First-principles data

Task: estimate the r2SCAN result for O5V2 [Pna2_1, no. 33].
Answer: density 2.95 g/cm³ and cohesive energy 5.80 eV/atom
Measurements on O5V2 (Pmmn) find a cohesive energy of 5.6292 eV per atom (0 K). Measurements on O5V2 (rhombic, Pmmn) find a density of 3.357 g/cm³ (291 K).

Q: What does r2SCAN give for BC57CdCs7 [Pm, no. 6]?
A: The density is 3.06 g/cm³, the energy above competing phases is 17 meV/atom, the cohesive energy is 6.82 eV/atom and the states at Fermi level is 0.25 per eV per atom.

Q: What does r2SCAN give for Na2O20PSi2Sr2Ti4V [C2, no. 5]?
A: The density is 3.76 g/cm³ and the cohesive energy is 6.14 eV/atom.

Task: estimate the r2SCAN result for Na2PdTe2 [Cmc2_1, no. 36].
Answer: density 4.92 g/cm³, energy above competing phases 6 meV/atom and cohesive energy 2.97 eV/atom

Task: estimate the r2SCAN result for PtRa2 [R-3m, no. 166].
Answer: density 7.26 g/cm³, energy above competing phases -62 meV/atom, cohesive energy 3.51 eV/atom and states at Fermi level 0.41 per eV per atom

Task: estimate the r2SCAN result for Pd2SnTe6 [P-3m1, no. 164].
Answer: density 7.44 g/cm³, energy above competing phases 20 meV/atom, cohesive energy 3.05 eV/atom and states at Fermi level 0.48 per eV per atom

Task: estimate the r2SCAN+rVV10 result for CaCs2SiTe4 [Fddd, no. 70].
Answer: density 4.05 g/cm³ and cohesive energy 3.38 eV/atom

Q: What does r2SCAN give for B2MnSc [Pnma, no. 62]?
A: The density is 4.71 g/cm³, the energy above competing phases is 62 meV/atom, the cohesive energy is 5.52 eV/atom and the states at Fermi level is 0.31 per eV per atom.

Q: What does r2SCAN give for H6MgRhSr [F-43m, no. 216]?
A: The density is 4.01 g/cm³, the cohesive energy is 2.95 eV/atom and the states at Fermi level is 0.21 per eV per atom.

Q: What does r2SCAN give for TlSb [Fm-3m]?
A: The density is 9.03 g/cm³, the energy above competing phases is 206 meV/atom, the cohesive energy is 2.14 eV/atom and the states at Fermi level is 0.62 per eV per atom.

Task: estimate the r2SCAN result for GaTcZr [Imma, no. 74].
Answer: density 8.53 g/cm³, energy above competing phases -4 meV/atom and states at Fermi level 0.60 per eV per atom

Q: What does r2SCAN+rVV10 give for CsO6Te2Tl3 [P2_1, no. 4]?
A: The density is 7.00 g/cm³, the energy above competing phases is 7 meV/atom and the cohesive energy is 3.67 eV/atom.

Q: What does r2SCAN+rVV10 give for Ta6PdAl [Pm-3]?
A: The density is 14.78 g/cm³, the energy above competing phases is 74 meV/atom, the cohesive energy is 7.43 eV/atom and the states at Fermi level is 1.31 per eV per atom.

Task: estimate the r2SCAN+rVV10 result for Hg4Pd2PrTl3 [Amm2, no. 38].
Answer: density 12.88 g/cm³, energy above competing phases 48 meV/atom and states at Fermi level 0.40 per eV per atom

Q: What does vdW-DF-cx give for BaHgOTe [Cmc2_1, no. 36]?
A: The density is 7.15 g/cm³ and the energy above competing phases is 191 meV/atom.

Task: estimate the r2SCAN+rVV10 result for Na2Te5 [P-1, no. 2].
Answer: density 5.02 g/cm³, energy above competing phases 66 meV/atom and cohesive energy 2.57 eV/atom